Computed values

With rev-vdW-DF2//r²SCAN+rVV10, we obtain for the reaction Hf-O-H* + Zr(NMe2)4 → Hf-O-Zr(NMe2)3* + HNMe2 (next cycle's ligand exchange; following O-H* + HfCl4 → O-HfCl3* + HCl and then O-HfCl3* + H2O → O-HfCl2(OH)* + HCl and then O-HfCl2(OH)* + H2O → O-HfCl(OH)2* + HCl and then O-HfCl(OH)2* + H2O → O-Hf(OH)3* + HCl; the grafted Hf is bonded to one O and one OH of the surface) on OH-terminated α-cristobalite SiO2(101), 4.9 single SiOH/nm² (1.63 nm² cell) (remark: r2SCAN+rVV10 missed its lab check on barriers) an E_a (relative to the adsorbed state) of 0.14 eV, an energy of the transition state above the separated reactants of -1.67 eV, a reverse barrier from the adsorbed products of 0.94 eV and an energetic span of the reaction path, desorption included (largest rise from any state to a later one) of 1.25 eV. With optB88-vdW//rev-vdW-DF2, we obtain for the reaction RhF6(g) + Al(CH3)3(g) + 3 H2(g) → RhAl(s) + 3 CH3(g) + 6 HF(g) (remark: this method missed its lab check, putting depositions too far uphill) a reaction energy from total electronic energies of -3.68 eV, a reaction free energy at 200 °C with each gas at 1 bar of -6.33 eV, a reaction free energy at 300 °C with each gas at 1 bar of -6.91 eV and a reaction free energy at 400 °C with each gas at 1 bar of -7.48 eV. With r²SCAN on r²SCAN+rVV10 geometries, we obtain for a surface Ru atom (bonded to 9 Ru, and to Cl of the adsorbate; 1.2 Å below the adsorbate-free surface's top heavy atom) beside intact adsorbed Si(nPr)Cl3 on O-precovered Ru(0001) (0.25 ML, hcp sites, 2×2) (coverage 0.99 per nm²) (remark: at best metastable, as a reacted form is lower) a ground-state Bader charge of Ru of 0.05 e and a final-state partial charge on Ru from Bader analysis, including the charge of the core hole of -0.23 e. Calculations on the reaction Si-CH3 + H2O → Si-OH + CH4 of one molecule with one Si-CH3 bond in amorphous Si40C44H60 (SiC:H, [H] = 42 at.%) (at one 1.88 Å bond picked for a low transition state, with the attacked Si bonded to 2 C and 2 Si, and the leaving C to 3 H and 1 Si at angles of 108°, 109° and 114° to the bond) with PBE0-D3(BJ) on r²SCAN+rVV10 geometries (remark: not checked against measurements; the glass is a bond-switching model) yield a pre-reactive complex energy relative to the separated reactants (free molecule and empty glass) of -0.18 eV. With HSE06 on r²SCAN geometries, we obtain for an O atom (bonded to 2 Ga and 1 Zn at 1.82 to 1.98 Å) in a-InGaZnO (In:Ga:Zn = 2:1:3) (defect-free, quenched sample 2) (remark: such values missed their lab check; a learned potential made the glass) a ¹⁷O NMR quadrupolar coupling parameter C_Q of 4.59 MHz. Calculations on the reaction Si-CH3 + H2 → Si-H + CH4 of one molecule with one Si-CH3 bond in organosilicate glass (SiCOH) with one methyl group to each Si (modelled as Si22C22O33H66) (at one 1.85 Å bond picked as typical, with the attacked Si bonded to 3 O and 1 C, and the leaving C to 3 H and 1 Si at angles of 110°, 111° and 112° to the bond) with r²SCAN+rVV10 (remark: the glass is a bond-switching model; other bonds change too) yield a ΔE_ZPE at the TS (vs. free gas + empty glass) of 0.15 eV. Calculations on the gas-phase silylation Pt(CH2CHCH2)2 + SiH4 → Pt(CH2CHCH2)(SiH3) + CH3CHCH2 with r²SCAN-D4//ωB97X-D3(BJ) (remark: not checked against measurements; the saddle lies below the separated products; part of the path wasn't followed, so the barrier may be higher) yield a Δ‡H at 298 K (singlet PES, referenced to separated reactants) of 33.6 kJ/mol. With r²SCAN-D4//ωB97X-D3(BJ), we obtain for the gas-phase ligand exchange HfCl4 + SiH3N(CH3)2 → Hf(N(CH3)2)Cl3 + SiH3Cl (remark: not checked against measurements) a molar reaction enthalpy Δ_rH at T = 298 K of 21.8 kJ/mol. Calculations on an O atom (bonded to 1 In, 2 Ga and 1 Zn; 3.53 Å from the defect) at interstitial H (charge +1; as a hydroxyl; nearest metals In at 2.5 Å, In at 2.7 Å, Ga at 2.7 Å, Ga at 2.9 Å and In at 3.1 Å) in amorphous InGaZnO4 with HSE06 on r²SCAN geometries (remark: such values missed their lab check; a learned potential made the glass) yield a ¹⁷O NMR quadrupolar coupling parameter C_Q of -2.32 MHz. With a collision-limit estimate on PBE0-D3(BJ), we obtain for the gas-phase reaction IrI4 → IrI3 + I (remark: not checked against measurements; a ground state's spin is unsure) a maximum possible log10 k∞ at 200 °C, k∞ in s⁻¹ of -1.4, a maximum possible log10 k∞ at 300 °C, k∞ in s⁻¹ of 1.8 and a maximum possible log10 k∞ at 400 °C, k∞ in s⁻¹ of 4.0. With PBEsol, we obtain for the band of the symmetric Si-H stretch of SiH3 bonded to Si (one mode per cell) at the reacting site after the step Si2H6(g) → SiH3* + SiH3* (at neighbouring atoms of two dimers in one row (bare Si and bare Ge)) on otherwise H-passivated Si(001)-(2×1) surface (2.4 nm² cell) (remark: the product may have lower forms) an ω_harm of 2128 cm^-1. Calculations on an isolated Zn⁰–Pt⁰ atom pair (lowest electronic state found, head-on collision, by centre-of-mass energy) with scalar-relativistic PBE0 (remark: not checked against measurements) yield a minimum approach distance at an energy of 300 eV of 0.888 angstrom, a minimum approach distance at an energy of 1000 eV of 0.663 angstrom and a minimum approach distance at an energy of 3000 eV of 0.4897 angstrom.